With r²SCAN, we obtain for cubic titanium bismuth oxide (TiBiO3) (No. 221) a bulk modulus B_0 of 192 GPa.
With SevenNet-0 (machine-learned potential), we obtain for Mn6SnGeC2 (P4/mmm) a bulk modulus B_0 of 208 GPa.
With MEAM (force field), we obtain for orthorhombic Mn-Fe-Co compound MnFe2Co2 (No. 69) (remark: doubtful: it relaxed to a cell whose proportions differ from the given one's by over 8%) a bulk modulus B_0 of 187 GPa.
Calculations on wurtzite cadmium(II) telluride (started as wurtzite) with GGA-PBE yield a bulk modulus B_0 of 35 GPa. In the lab, CdTe (cubic ZnS type, F-43m) shows a bulk modulus of 42 GPa (mean cation polyhedral modulus, equals crystal's by symmetry).
Calculations on monoclinic Ta-W-Mo compound TaW2Mo2 (No. 8) with EAM (force field) yield a bulk modulus B_0 of 263 GPa.
Calculations on rhombohedral Mg-Pb compound MgPb (No. 166) with GGA-PBE yield a bulk modulus B_0 of 37 GPa.
With GGA-PBEsol, we obtain for Sc2InN3 (P-3m1) a bulk modulus B_0 of 202 GPa.
With PET-OMat-S (machine-learned potential), we obtain for FeAl2 (I4/mmm) (on the lattice of RuAl2) a bulk modulus B_0 of 84 GPa.
With SevenNet-l3i5 (machine-learned potential), we obtain for orthorhombic chromium iron germanide (Cr3Fe3Ge2) (No. 38) a bulk modulus B_0 of 185 GPa.
Calculations on rhombohedral GaInAsSb (No. 160) with GGA-PBE yield a bulk modulus B_0 of 46 GPa.
Calculations on orthorhombic HfSi3C2Ge2 (No. 35) with PET-MAD-S 1.6 (machine-learned potential) yield a bulk modulus B_0 of 115 GPa.
Calculations on orthorhombic In4PAs3 (No. 65) with SevenNet-l3i5 (machine-learned potential) yield a bulk modulus B_0 of 61 GPa.